| formula | system | functional | remark | result |
|---|---|---|---|---|
| amorphous In-Ga oxide (In:Ga = 1:5) | Ga atom (bonded to 6 O; to 5 O without the defect; 3.88 Å from the defect) at interstitial H (charge -1; as H on metal; nearest metals Ga at 1.6 Å, In at 2.1 Å, Ga at 3.0 Å, Ga at 3.0 Å and Ga at 3.3 Å) | r²SCAN | not checked against measurements; a learned potential made the glass; usually not the lowest form at this charge; without the cell's charged background, about 0.2 eV higher per unit of positive charge; with the core hole its sign may differ | Ga 1s BE shift (initial state only) vs. mean Ga BE of the defect-free film -0.55 eV; initial-state contribution to the Ga 1s binding energy shift, referenced to the same atom with no defect present -0.51 eV |
| indium gallium oxide (amorphous, 1 In per 2 Ga) | Ga atom (bonded to 5 O; 3.25 Å from the defect) at interstitial H (charge +1; as a hydroxyl; nearest metals Ga at 2.2 Å, Ga at 2.4 Å, Ga at 2.5 Å, In at 2.9 Å and Ga at 3.3 Å) | r²SCAN | not checked against measurements; a learned potential made the glass; without the cell's charged background, about 0.2 eV higher per unit of positive charge; with the core hole its sign may differ | Ga 1s BE shift (initial state only) vs. mean Ga BE of the defect-free film -0.12 eV; initial-state contribution to the Ga 1s binding energy shift, referenced to the same atom with no defect present 0.21 eV |
| indium gallium oxide (amorphous, 1 In per 1 Ga) | Ga atom (bonded to 4 O; 2.62 Å from the defect) at an O vacancy with one H 2.5 Å away (charge -1; as H on metal; the missing O was bonded to 3 In; the metals nearest to the vacant site are In at 1.6 Å, In at 1.9 Å, In at 2.2 Å, Ga at 3.2 Å and In at 3.5 Å) | r²SCAN | not checked against measurements; a learned potential made the glass; metals trap two of the electrons, and in HSE06 such forms are almost never as stable as charge +1; without the cell's charged background, about 0.2 eV higher per unit of positive charge; with the core hole its sign may differ | Ga 1s BE shift (initial state only) vs. mean Ga BE of the defect-free film -0.28 eV; initial-state contribution to the Ga 1s binding energy shift, referenced to the same atom with no defect present -0.12 eV |
| gallium zinc oxide (amorphous, 1 Ga per 1 Zn) | Ga atom (bonded to 4 O; 3.63 Å from the defect) at an O vacancy holding two H (charge 0; as two H on metals; the missing O was bonded to 2 Ga and 1 Zn; nearest metals Ga at 1.7 Å, Ga at 2.9 Å, Ga at 3.1 Å, Zn at 3.6 Å and Ga at 3.7 Å) | r²SCAN | not checked against measurements; a learned potential made the glass; includes a lasting rearrangement of the glass; with the core hole its sign may differ | Ga 1s BE shift (initial state only) vs. mean Ga BE of the defect-free film -0.25 eV; initial-state contribution to the Ga 1s binding energy shift, referenced to the same atom with no defect present 0.01 eV |
| amorphous phase of In-Ga-Zn-O with 2:3:1 cation stoichiometry | Ga atom (neighbours O at 1.80, 1.87, 1.87 and 1.91 Å; nearest metal Ga at 3.13 Å), non-defective cell, melt-quench realization 4 | r²SCAN | not checked against measurements; a learned potential made the glass | Ga 1s BE shift (initial state only) vs. mean Ga BE of the defect-free film 0.37 eV |
| amorphous Ga₂O₃ | Ga atom (bonded to 4 O; 2.49 Å from the defect) at an O vacancy (charge +2; the missing O was bonded to 3 Ga; nearest metals Ga at 1.8 Å, Ga at 2.5 Å, Ga at 2.5 Å, Ga at 2.5 Å and Ga at 3.1 Å) | r²SCAN | not checked against measurements; a learned potential made the glass; includes a lasting rearrangement of the glass; without the cell's charged background, about 0.2 eV higher per unit of positive charge; with the core hole its sign may differ | Ga 1s BE shift (initial state only) vs. mean Ga BE of the defect-free film 0.34 eV; initial-state contribution to the Ga 1s binding energy shift, referenced to the same atom with no defect present 0.42 eV |
| gallium zinc oxide (amorphous, 2 Ga per 1 Zn) | Ga atom (neighbours O at 1.85, 1.92, 1.93, 1.93 and 2.07 Å; nearest metal Ga at 2.88 Å; 2.37 Å from the defect) at interstitial H (charge +1; as a hydroxyl; nearest metals Zn at 2.4 Å, Ga at 2.4 Å, Ga at 2.5 Å, Zn at 2.6 Å and Ga at 2.7 Å) | r²SCAN | not checked against measurements; a learned potential made the glass; without the cell's charged background, about 0.2 eV higher per unit of positive charge; with the core hole its sign may differ | Ga 1s BE shift (initial state only) vs. mean Ga BE of the defect-free film -0.06 eV; initial-state contribution to the Ga 1s binding energy shift, referenced to the same atom with no defect present 0.55 eV |
| amorphous phase of In-Ga-Zn-O with 1:4:1 cation stoichiometry | Ga atom (bonded to 4 O; 2.90 Å from the defect) at an O vacancy holding one H (charge -1; as H on metal; the missing O was bonded to 1 In, 1 Ga and 1 Zn; nearest metals Ga at 1.7 Å, In at 2.0 Å, Zn at 2.2 Å, Ga at 3.2 Å and Ga at 3.7 Å) | r²SCAN | not checked against measurements; a learned potential made the glass; metals trap two of the electrons, and in HSE06 such forms are almost never as stable as charge +1; without the cell's charged background, about 0.2 eV higher per unit of positive charge; with the core hole its sign may differ | Ga 1s BE shift (initial state only) vs. mean Ga BE of the defect-free film -0.01 eV; initial-state contribution to the Ga 1s binding energy shift, referenced to the same atom with no defect present 0.25 eV |
| amorphous Ga-Zn oxide (Ga:Zn = 5:1) | Ga atom (with a share of the trapped electrons; neighbours O at 1.87, 1.89 and 1.94 Å; nearest metal Ga at 2.40 Å; 1.61 Å from the defect) at an O vacancy (charge 0; the missing O was bonded to 2 Ga and 1 Zn; nearest metals Ga at 1.6 Å, Ga at 1.7 Å, Zn at 2.6 Å, Ga at 3.0 Å and Ga at 3.3 Å) | r²SCAN | not checked against measurements; a learned potential made the glass; with the core hole its sign may differ | Ga 1s BE shift (initial state only) vs. mean Ga BE of the defect-free film 0.11 eV; initial-state contribution to the Ga 1s binding energy shift, referenced to the same atom with no defect present -0.03 eV |
| amorphous phase of In-Ga-Zn-O with 1:3:2 cation stoichiometry | Ga atom (bonded to 5 O; to 4 O without the defect; 2.37 Å from the defect) at interstitial H (charge +1; as a hydroxyl; nearest metals Ga at 2.4 Å, Zn at 2.6 Å, In at 3.0 Å, Ga at 3.1 Å and Zn at 3.3 Å) | r²SCAN | not checked against measurements; a learned potential made the glass; without the cell's charged background, about 0.2 eV higher per unit of positive charge; with the core hole its sign may differ | Ga 1s BE shift (initial state only) vs. mean Ga BE of the defect-free film 0.03 eV; initial-state contribution to the Ga 1s binding energy shift, referenced to the same atom with no defect present 0.28 eV |
| gallium zinc oxide (amorphous, 1 Ga per 2 Zn) | Ga atom (neighbours O at 1.84, 1.87 and 1.92 Å; H at 1.54 Å; nearest metal Ga at 3.06 Å; 1.54 Å from the defect) at an O vacancy holding two H (charge 0; as two H on metals; the missing O was bonded to 1 Ga and 3 Zn; nearest metals Zn at 2.0 Å, Ga at 2.2 Å, Zn at 2.3 Å, Zn at 2.3 Å and Ga at 3.3 Å) | r²SCAN | not checked against measurements; a learned potential made the glass; with the core hole its sign may differ | Ga 1s BE shift (initial state only) vs. mean Ga BE of the defect-free film 0.07 eV; initial-state contribution to the Ga 1s binding energy shift, referenced to the same atom with no defect present -0.39 eV |
| amorphous phase of In-Ga-Zn-O with 1:1:2 cation stoichiometry | Ga atom (with a share of the trapped electrons; neighbours O at 1.88, 1.91 and 1.92 Å; nearest metal Zn at 2.58 Å; 1.63 Å from the defect) at an O vacancy with one H 2.2 Å away (charge -1; as H on metal; the missing O was bonded to 2 Ga and 1 Zn; the metals nearest to the vacant site are Ga at 1.6 Å, Zn at 1.7 Å, Ga at 2.7 Å, Zn at 3.1 Å and Zn at 3.2 Å) | r²SCAN | not checked against measurements; a learned potential made the glass; metals trap two of the electrons, and in HSE06 such forms are almost never as stable as charge +1; includes a lasting rearrangement of the glass; without the cell's charged background, about 0.2 eV higher per unit of positive charge; with the core hole its sign may differ | Ga 1s BE shift (initial state only) vs. mean Ga BE of the defect-free film -0.14 eV; initial-state contribution to the Ga 1s binding energy shift, referenced to the same atom with no defect present -0.16 eV |
| melt-quenched amorphous InGaZnO₄ (quench rate 270 K/ps) | Ga atom (bonded to 4 O and 1 H; to 4 O without the defect; 1.85 Å from the defect) at an O vacancy with one H 2.7 Å away (charge -1; as H on metal; the missing O was bonded to 1 In, 1 Ga and 1 Zn; the metals nearest to the vacant site are In at 1.3 Å, Ga at 1.6 Å, Zn at 2.7 Å, In at 3.1 Å and Ga at 3.4 Å) | r²SCAN | not checked against measurements; a learned potential made the glass; metals trap two of the electrons, and in HSE06 such forms are almost never as stable as charge +1; without the cell's charged background, about 0.2 eV higher per unit of positive charge; with the core hole its sign may differ | Ga 1s BE shift (initial state only) vs. mean Ga BE of the defect-free film 0.40 eV; initial-state contribution to the Ga 1s binding energy shift, referenced to the same atom with no defect present 0.02 eV |
| amorphous phase of In-Ga-Zn-O with 2:1:3 cation stoichiometry | Ga atom (bonded to 4 O; 3.34 Å from the defect) at an O vacancy holding one H (charge -1; as H on metal; the missing O was bonded to 1 In and 3 Zn; nearest metals In at 1.6 Å, Zn at 2.0 Å, Zn at 2.0 Å, Zn at 2.2 Å and Zn at 3.1 Å) | r²SCAN | not checked against measurements; a learned potential made the glass; it may ionize in a larger cell; metals trap two of the electrons, and in HSE06 such forms are almost never as stable as charge +1; without the cell's charged background, about 0.2 eV higher per unit of positive charge; with the core hole its sign may differ | Ga 1s BE shift (initial state only) vs. mean Ga BE of the defect-free film -0.04 eV; initial-state contribution to the Ga 1s binding energy shift, referenced to the same atom with no defect present -0.16 eV |
| indium gallium oxide (amorphous, 3 In per 1 Ga) | Ga atom (with a share of the trapped electrons; neighbours O at 1.84, 1.94 and 1.95 Å; nearest metal Ga at 2.56 Å; 1.67 Å from the defect) at an O vacancy (charge 0; the missing O was bonded to 2 In and 2 Ga; nearest metals Ga at 1.5 Å, Ga at 1.7 Å, In at 2.5 Å, In at 2.7 Å and In at 3.6 Å) | r²SCAN | not checked against measurements; a learned potential made the glass; with the core hole its sign may differ | Ga 1s BE shift (initial state only) vs. mean Ga BE of the defect-free film -0.04 eV; initial-state contribution to the Ga 1s binding energy shift, referenced to the same atom with no defect present 0.00 eV |
| indium gallium oxide (amorphous, 2 In per 1 Ga) | Ga atom (bonded to 5 O; 3.71 Å from the defect) at interstitial H (charge -1; as H on metal; nearest metals In at 1.8 Å, In at 1.9 Å, In at 2.9 Å, In at 3.0 Å and Ga at 3.7 Å) | r²SCAN | not checked against measurements; a learned potential made the glass; usually not the lowest form at this charge; without the cell's charged background, about 0.2 eV higher per unit of positive charge; with the core hole its sign may differ | Ga 1s BE shift (initial state only) vs. mean Ga BE of the defect-free film -0.60 eV; initial-state contribution to the Ga 1s binding energy shift, referenced to the same atom with no defect present -0.48 eV |
| amorphous phase of In-Ga-Zn-O with 3:2:1 cation stoichiometry | Ga atom (bonded to 4 O; 2.52 Å from the defect) at interstitial H (charge -1; as a hydroxyl; nearest metals Ga at 2.5 Å, In at 2.6 Å, Zn at 2.6 Å, Zn at 3.0 Å and In at 3.1 Å) | r²SCAN | not checked against measurements; a learned potential made the glass; it may ionize in a larger cell; metals trap two of the electrons, and in HSE06 such forms are almost never as stable as charge +1; includes a lasting rearrangement of the glass; without the cell's charged background, about 0.2 eV higher per unit of positive charge; with the core hole its sign may differ | Ga 1s BE shift (initial state only) vs. mean Ga BE of the defect-free film 0.17 eV; initial-state contribution to the Ga 1s binding energy shift, referenced to the same atom with no defect present -0.17 eV |
| amorphous phase of In-Ga-Zn-O with 1:2:1 cation stoichiometry | Ga atom (bonded to 4 O; 3.54 Å from the defect) at an O vacancy (charge +2; the missing O was bonded to 1 In, 2 Ga and 1 Zn; nearest metals In at 2.2 Å, Ga at 2.3 Å, Ga at 2.3 Å, Zn at 2.4 Å and Ga at 3.2 Å) | r²SCAN | not checked against measurements; a learned potential made the glass; includes a lasting rearrangement of the glass; without the cell's charged background, about 0.2 eV higher per unit of positive charge; with the core hole its sign may differ | Ga 1s BE shift (initial state only) vs. mean Ga BE of the defect-free film -0.30 eV; initial-state contribution to the Ga 1s binding energy shift, referenced to the same atom with no defect present -0.14 eV |